Computed values

Ti3TaSi4 (space group #47) / PET-MAD-S 1.6 (machine-learned potential) / compression modulus 139 GPa
Sn3Fe8Ti4C (space group #221) / LDA / compression modulus 233 GPa
ordered NaTa0.5Nb0.5O3 (space group #146) / SevenNet-0 (machine-learned potential) / compression modulus 111 GPa
A15 IrNb3 / PBEsol / compression modulus 239 GPa
Sc (space group Fm-3m) / r2SCAN / compression modulus 51 GPa; vs measured: Sc (hexagonal, P63/mmc): bulk modulus = 56.6 GPa
MoW2Si6 (space group #139) / PET-OMat-S (machine-learned potential) / compression modulus 211 GPa
In2Sc3YN6 (space group #12) / PET-OMat-S (machine-learned potential) / compression modulus 171 GPa
In3PAs2 (space group #5) / LDA / compression modulus 64 GPa
ScY2Sb3 (space group #71) / MACE-MPA-0 (machine-learned potential) / compression modulus 60 GPa
ordered Al0.125Ga0.875As0.5Sb0.5 (space group #6) / PET-MAD-S 1.6 (machine-learned potential) / compression modulus 57 GPa
CdZnO2 (space group P3m1) / PBEsol / compression modulus 117 GPa
ordered AlP0.4As0.6 (space group #160) / PBEsol / compression modulus 78 GPa
ScGdSi2 (space group #38) / PET-OMat-S (machine-learned potential) / compression modulus 88 GPa
SiC3 (space group #44) / PET-OMat-S (machine-learned potential) / compression modulus 254 GPa
SnGe3I8 (space group R-3m) / rVV10 / compression modulus 19 GPa
Al5Ni2 (space group #166) / EAM (force field) / compression modulus 116 GPa
Ti2AgCu (space group P4mm) / PBEsol / compression modulus 140 GPa
Pb3Sn2Si3 (space group #6) / SevenNet-l3i5 (machine-learned potential) / compression modulus 40 GPa
GaCu2BSe4 (space group #82) / PBEsol / compression modulus 84 GPa
PtNi3Y4Sb4 (space group #215) / r2SCAN+rVV10 / compression modulus 103 GPa
ordered In0.125Ga0.125Al0.75P0.75As0.25 (space group #8) / GFN1-xTB (tight binding) / compression modulus 68 GPa
Be2CaCS (space group #156) / PBE / compression modulus 93 GPa
PtSnS2Se2 (space group #6) / PBE+D3(BJ) / compression modulus 46 GPa
Al5InP6 (space group Cm) / PET-OMAD-S+D3(BJ) (machine-learned potential) / compression modulus 84 GPa